| Formula | Space group | Method | Result |
|---|---|---|---|
| PtCrO4 | I41md | r²SCAN | ρ_calc 8.46 g/cm^3; energy above the lowest-energy combination of other phases -3 meV per atom; atomization energy per atom 4.83 eV per atom; total DOS at the Fermi energy 0.31 per eV per atom |
| AgAsO2 | P21 | r²SCAN | ρ_calc 6.03 g/cm^3; atomization energy per atom 3.72 eV per atom |